DFT results

* rubidium peroxide in No. 71: DD-r2SCANH with spin-orbit coupling excess of the least direct gap over the band gap by DD-r2SCANH 0.09 eV
* wolframite indium tantalate: DD-r2SCANH with spin-orbit coupling excess of the least direct gap over the band gap by DD-r2SCANH 0.18 eV
* (C$_{4}$H$_{8}$S$_{2}$)(Br$_{2}$) in No. 12: DD-r2SCANH with spin-orbit coupling excess of the least direct gap over the band gap by DD-r2SCANH 0.06 eV
* calcium zinc arsenide (CaZn$_{2}$As$_{2}$) in No. 164: DD-r2SCANH with spin-orbit coupling excess of the least direct gap over the band gap by DD-r2SCANH 0.00 eV
* LiInS2 in Pna21: DD-r2SCANH with spin-orbit coupling excess of the least direct gap over the band gap by DD-r2SCANH 0.00 eV
* elpasolite-type AgCs$_{2}$F$_{6}$In: DD-r2SCANH with spin-orbit coupling excess of the least direct gap over the band gap by DD-r2SCANH 0.00 eV
* BeCO3 in P4122: DD-r2SCANH excess of the least direct gap over the band gap by DD-r2SCANH 0.31 eV
* LiF in Pm-3n: DD-r2SCANH excess of the least direct gap over the band gap by DD-r2SCANH 0.00 eV
* Ba2HfZrO6 in Fm-3m: DD-r2SCANH with spin-orbit coupling excess of the least direct gap over the band gap by DD-r2SCANH 0.00 eV
* CsO$_{8}$P$_{3}$ in No. 1: DD-r2SCANH with spin-orbit coupling excess of the least direct gap over the band gap by DD-r2SCANH 0.05 eV
* lutetium thorium niobium oxide (LuThNbO$_{6}$) in No. 44: DD-r2SCANH with spin-orbit coupling excess of the least direct gap over the band gap by DD-r2SCANH 0.19 eV
* RbSrYF6 in P-6: DD-r2SCANH with spin-orbit coupling excess of the least direct gap over the band gap by DD-r2SCANH 0.00 eV
* sodium silver carbide (NaAgC$_{2}$) in No. 123: DD-r2SCANH with spin-orbit coupling excess of the least direct gap over the band gap by DD-r2SCANH 0.73 eV
* ordered CdGa$_{0.75}$Al$_{1.25}$S$_{4}$ in No. 82: DD-r2SCANH with spin-orbit coupling excess of the least direct gap over the band gap by DD-r2SCANH 0.00 eV
* sodium barium antimonide (NaBaSb) in No. 189: DD-r2SCANH with spin-orbit coupling excess of the least direct gap over the band gap by DD-r2SCANH 0.00 eV
* Tl2CdSnSe4 in I-42m: DD-r2SCANH with spin-orbit coupling excess of the least direct gap over the band gap by DD-r2SCANH 0.00 eV
* K2GeTeS2 in C2/m: DD-r2SCANH with spin-orbit coupling excess of the least direct gap over the band gap by DD-r2SCANH 0.17 eV
* N$_{6}$P$_{2}$SiTi in No. 15: DD-r2SCANH excess of the least direct gap over the band gap by DD-r2SCANH 0.00 eV
* cesium lithium sulfate in No. 33: DD-r2SCANH with spin-orbit coupling excess of the least direct gap over the band gap by DD-r2SCANH 0.00 eV
* barium strontium chloride (BaSr$_{2}$Cl$_{6}$) in No. 164: DD-r2SCANH with spin-orbit coupling excess of the least direct gap over the band gap by DD-r2SCANH 0.08 eV
* titanium niobium oxide (TiNb$_{3}$O$_{6}$) in No. 148: DD-r2SCANH with spin-orbit coupling excess of the least direct gap over the band gap by DD-r2SCANH 0.16 eV
* sodium lithium aluminum fluoride (Na$_{2}$LiAlF$_{6}$) in No. 225: DD-r2SCANH excess of the least direct gap over the band gap by DD-r2SCANH 0.00 eV
* Lu2B4O8(C2O4) in P-1: DD-r2SCANH with spin-orbit coupling excess of the least direct gap over the band gap by DD-r2SCANH 0.00 eV
* lithium copper titanium sulfide (LiCu$_{3}$TiS$_{4}$) in No. 215: DD-r2SCANH with spin-orbit coupling excess of the least direct gap over the band gap by DD-r2SCANH 0.47 eV